Calculated properties

formula  space group  method  result
InAu2Sb  Amm2  r²SCAN  interband ε2 (0.5 eV) 42; interband ε2 (0.75 eV) 60; interband ε2 (1 eV) 73; interband ε2 (1.25 eV) 62; interband ε2 (1.5 eV) 39; interband ε2 (2 eV) 19
Ir2Ca2Ge  C2/c  r²SCAN  interband ε2 (0.5 eV) 26; interband ε2 (0.75 eV) 25; interband ε2 (1 eV) 27; interband ε2 (1.25 eV) 21; interband ε2 (1.5 eV) 17; interband ε2 (2 eV) 13
Y5Ge3O  P6_3/mcm  r²SCAN  interband ε2 (0.5 eV) 31; interband ε2 (0.75 eV) 14; interband ε2 (1 eV) 16; interband ε2 (1.25 eV) 20; interband ε2 (1.5 eV) 16; interband ε2 (2 eV) 12
Cu4TlSe3  P4/mmm  r²SCAN  interband ε2 (3 eV) 7.9; interband ε2 (5 eV) 5.7
Dy5Si3B  P6_3/mcm  r²SCAN  interband ε2 (3 eV) 12; interband ε2 (5 eV) 9.7
CrMo4V5  P4/mmm  r²SCAN  interband ε2 (3 eV) 24; interband ε2 (5 eV) 14
In2ZnTi9  P4/mmm  r²SCAN  interband ε2 (3 eV) 15; interband ε2 (5 eV) 6.0
Mo3S4  R-3  r²SCAN  interband ε2 (0.5 eV) 27; interband ε2 (0.75 eV) 17; interband ε2 (1 eV) 12; interband ε2 (1.25 eV) 7.9; interband ε2 (1.5 eV) 10; interband ε2 (2 eV) 13
In3Pt2TiY2  Amm2  r²SCAN  interband ε2 (3 eV) 13; interband ε2 (5 eV) 7.7
Nb2TiGe  Cmcm  r²SCAN  interband ε2 (3 eV) 16; interband ε2 (5 eV) 12
Zn3PdY2  Pmm2  r²SCAN  interband ε2 (3 eV) 4.6; interband ε2 (5 eV) 7.2
NbTi2Ge6  C222  r²SCAN  interband ε2 (3 eV) 20; interband ε2 (5 eV) 17
LaAgZn2  Fm-3m  r²SCAN  interband ε2 (0.5 eV) 55; interband ε2 (0.75 eV) 40; interband ε2 (1 eV) 34; interband ε2 (1.25 eV) 30; interband ε2 (1.5 eV) 28; interband ε2 (2 eV) 20
SnGa2In8  C2/m  r²SCAN  interband ε2 (3 eV) 5.6; interband ε2 (5 eV) 1.3
AlRhCa2  R3m  r2SCAN+rVV10  interband ε2 (3 eV) 5.8; interband ε2 (5 eV) 2.7
AuAg4Ca5  P4/mmm  r²SCAN  interband ε2 (3 eV) 3.9; interband ε2 (5 eV) 3.1
LaRuIn  C2/m  r²SCAN  interband ε2 (0.5 eV) 63; interband ε2 (0.75 eV) 52; interband ε2 (1 eV) 33; interband ε2 (1.25 eV) 23; interband ε2 (1.5 eV) 16; interband ε2 (2 eV) 18
PtBaGeSi2  I4mm  r²SCAN  interband ε2 (0.5 eV) 68; interband ε2 (0.75 eV) 39; interband ε2 (1 eV) 33; interband ε2 (1.25 eV) 27; interband ε2 (1.5 eV) 16; interband ε2 (2 eV) 12
Ti2CrSi2  P4/mbm  r²SCAN  interband ε2 (3 eV) 15; interband ε2 (5 eV) 8.6
GaIr2CaAs  P4/nmm  r²SCAN  interband ε2 (3 eV) 11; interband ε2 (5 eV) 6.2
PtIrMgB  Amm2  r²SCAN  interband ε2 (0.5 eV) 20; interband ε2 (0.75 eV) 14; interband ε2 (1 eV) 18; interband ε2 (1.25 eV) 18; interband ε2 (1.5 eV) 17; interband ε2 (2 eV) 20
Cr3Se4  P-3m1  r2SCAN+rVV10  interband ε2 (0.5 eV) 16; interband ε2 (0.75 eV) 15; interband ε2 (1 eV) 11; interband ε2 (1.25 eV) 18; interband ε2 (1.5 eV) 16; interband ε2 (2 eV) 6.6
InHf3CN  P-3m1  r²SCAN  interband ε2 (0.5 eV) 59; interband ε2 (0.75 eV) 38; interband ε2 (1 eV) 31; interband ε2 (1.25 eV) 25; interband ε2 (1.5 eV) 25; interband ε2 (2 eV) 20
Ag2TeS3  C2/c  r²SCAN  interband ε2 (3 eV) 14; interband ε2 (5 eV) 7.2